Calculated properties

With scalar-relativistic Hartree-Fock, we obtain for an isolated neutral Ar–Zr atom pair (lowest-lying state found, unrestricted orbitals) (remark: unlike r2SCAN's) a net number of unpaired electrons at 0.4 Å of 2, a net number of unpaired electrons at 0.45 Å of 2, a net number of unpaired electrons at 0.5 Å of 2, a net number of unpaired electrons at 0.9 Å of 4, a net number of unpaired electrons at 1 Å of 4 and a net number of unpaired electrons at 1.1 Å of 6.
Calculations on an isolated neutral Na–Ti atom pair (lowest-lying state found, unrestricted orbitals) with scalar-relativistic r²SCAN yield a net number of unpaired electrons at 0.125 Å of 3, a net number of unpaired electrons at 0.15 Å of 3, a net number of unpaired electrons at 0.2 Å of 1, a net number of unpaired electrons at 0.25 Å of 1, a net number of unpaired electrons at 0.3 Å of 1 and a net number of unpaired electrons at 0.35 Å of 1.